First-principles data

| Compound | Space group | Case | Method | Strain energy E_s [meV atom⁻¹] | Direction-averaged in-plane stress σ_ip (positive for tension) [GPa] |
|---|---|---|---|---|---|
| HgBe3S2Se2 | Pmm2 | ε_biax = +1.6% in the (001) plane, all other strains zero | r²SCAN | 4.808 | 2.542 |